First-principles data

Crystal; Space group; Functional; Result
Ta3Ga2; P4/mbm; r2SCAN; "plasma energy 3.9 eV; root mean square Fermi speed 0.57 ×10⁶ m/s; states of both spins at Fermi level 0.29 per eV per atom; electron phonon coupling lambda 0.22; transport electron phonon coupling 0.23; phonon energy below which half of the transport coupling lies 14 meV"
C15 CaPt2; Fd-3m; PBEsol + SOC; "plasma energy 4.2 eV; root mean square Fermi speed 0.39 ×10⁶ m/s; states of both spins at Fermi level 0.80 per eV per atom; electron phonon coupling lambda 0.47; transport electron phonon coupling 0.49; phonon energy below which half of the transport coupling lies 10 meV"
BaCr2As2; I4/mmm; PBEsol; "plasma energy (carriers by spin, each) 2.1 eV; states at Fermi level (carriers by spin, each) 0.35 per eV per atom; electron phonon coupling lambda (carriers by spin, each) 0.53; transport electron phonon coupling (carriers by spin, each) 0.52"
tetragonal Sc₂MgIr₄Ga intermetallic; P4/mmm; r2SCAN; "plasma energy 5.4 eV; root mean square Fermi speed 0.73 ×10⁶ m/s; coupling weighted logarithmic mean phonon energy 16 meV; coupling weighted root mean square phonon energy 21 meV; lambda times mean square phonon energy 68 meV²; phonon energy below which half of lambda lies 14 meV"
trigonal HfRh₃Zn₂ intermetallic; P-3m1; PBEsol + SOC; "plasma energy 3.9 eV; root mean square Fermi speed 0.52 ×10⁶ m/s; states of both spins at Fermi level 0.30 per eV per atom; electron phonon coupling lambda 0.13; transport electron phonon coupling 0.15; phonon energy below which half of the transport coupling lies 16 meV"
Y5RuCu4; P4/mmm; r2SCAN; "plasma energy 4.3 eV; root mean square Fermi speed 0.49 ×10⁶ m/s; states of both spins at Fermi level 0.61 per eV per atom; electron phonon coupling lambda 0.41; transport electron phonon coupling 0.45; phonon energy below which half of the transport coupling lies 10 meV"
rhombohedral BaRhCuZn intermetallic; R3m; r2SCAN; "plasma energy 4.4 eV; root mean square Fermi speed 0.58 ×10⁶ m/s; states of both spins at Fermi level 0.51 per eV per atom; electron phonon coupling lambda 0.37; transport electron phonon coupling 0.36; phonon energy below which half of the transport coupling lies 9.4 meV"
BaIrGe3; I4mm; PBEsol + SOC; "plasma energy (a) 3.5 eV; plasma energy (c) 4.3 eV"
MoPd2Au; P4/mmm; PBEsol + SOC; "plasma energy 6.2 eV; root mean square Fermi speed 0.63 ×10⁶ m/s; coupling weighted logarithmic mean phonon energy 15 meV; coupling weighted root mean square phonon energy 17 meV; lambda times mean square phonon energy 110 meV²; phonon energy below which half of lambda lies 15 meV"
tetragonal ZrCuSi₂ (zirconium copper silicide); P4/nmm; r2SCAN; "plasma energy (a) 4.7 eV; plasma energy (c) 3.4 eV"
YNi12B6; R-3m; r2SCAN; "plasma energy 3.3 eV; root mean square Fermi speed 0.30 ×10⁶ m/s; states of both spins at Fermi level 0.45 per eV per atom; electron phonon coupling lambda 0.26; transport electron phonon coupling 0.26; phonon energy below which half of the transport coupling lies 24 meV"
Mg2Rh4AlGe; P4/mmm; r2SCAN; "plasma energy 4.7 eV; root mean square Fermi speed 0.79 ×10⁶ m/s; states of both spins at Fermi level 0.19 per eV per atom; electron phonon coupling lambda 0.06; transport electron phonon coupling 0.08; phonon energy below which half of the transport coupling lies 20 meV"
TaNi2; I4/mmm; PBEsol + SOC; "plasma energy (a) 4.3 eV; plasma energy (c) 3.8 eV"
rhombohedral Sc₄RhIr₂ intermetallic; R-3m; r2SCAN; "plasma energy (a) 3.6 eV; plasma energy (c) 4.0 eV"
orthorhombic BaIrCuAl₅ intermetallic; Imm2; r2SCAN; "plasma energy 4.3 eV; root mean square Fermi speed 0.74 ×10⁶ m/s; states of both spins at Fermi level 0.25 per eV per atom; electron phonon coupling lambda 0.31; transport electron phonon coupling 0.30; phonon energy below which half of the transport coupling lies 18 meV"
hexagonal Ba₂PdCuP₂ (barium palladium copper phosphide); P-6m2; r2SCAN; "plasma energy 3.3 eV; root mean square Fermi speed 0.66 ×10⁶ m/s; states of both spins at Fermi level 0.22 per eV per atom; electron phonon coupling lambda 0.30; transport electron phonon coupling 0.31; phonon energy below which half of the transport coupling lies 12 meV"
orthorhombic dimolybdenum nitride; Pmmn; r2SCAN; "plasma energy 4.3 eV; root mean square Fermi speed 0.51 ×10⁶ m/s; states of both spins at Fermi level 0.33 per eV per atom; electron phonon coupling lambda 0.44; transport electron phonon coupling 0.47; phonon energy below which half of the transport coupling lies 25 meV"
rhombohedral Sc₃Rh₄In intermetallic; R-3m; r2SCAN; "plasma energy 2.1 eV; root mean square Fermi speed 0.39 ×10⁶ m/s; states of both spins at Fermi level 0.18 per eV per atom; electron phonon coupling lambda 0.07; transport electron phonon coupling 0.07; phonon energy below which half of the transport coupling lies 18 meV"
HfZr4C5; I4/mmm; PBEsol + SOC; "plasma energy (a) 3.0 eV; plasma energy (c) 3.0 eV"
hexagonal Sc₃Ir₂PdSn₃ intermetallic; P-62m; PBEsol + SOC; "plasma energy 2.1 eV; root mean square Fermi speed 0.41 ×10⁶ m/s; states of both spins at Fermi level 0.19 per eV per atom; electron phonon coupling lambda 0.18; transport electron phonon coupling 0.24; phonon energy below which half of the transport coupling lies 12 meV"
orthorhombic TaPt₂ intermetallic; Cmcm; PBEsol + SOC; "plasma energy (a) 3.2 eV; plasma energy (b) 4.1 eV; plasma energy (c) 4.3 eV"
orthorhombic Sc₄AsTe₃; Cmmm; r2SCAN; "plasma energy 3.0 eV; root mean square Fermi speed 0.38 ×10⁶ m/s; coupling weighted logarithmic mean phonon energy 16 meV; coupling weighted root mean square phonon energy 18 meV; lambda times mean square phonon energy 110 meV²; phonon energy below which half of lambda lies 19 meV"
L12 Pt₃Sc; -; r2SCAN; "plasma energy 5.0 eV; root mean square Fermi speed 0.45 ×10⁶ m/s; coupling weighted logarithmic mean phonon energy 13 meV; coupling weighted root mean square phonon energy 15 meV; lambda times mean square phonon energy 70 meV²; phonon energy below which half of lambda lies 13 meV"
Sr3Pd2P4; C2/m; r2SCAN; "plasma energy 3.2 eV; root mean square Fermi speed 0.49 ×10⁶ m/s; states of both spins at Fermi level 0.36 per eV per atom; electron phonon coupling lambda 0.68; transport electron phonon coupling 0.89; phonon energy below which half of the transport coupling lies 15 meV"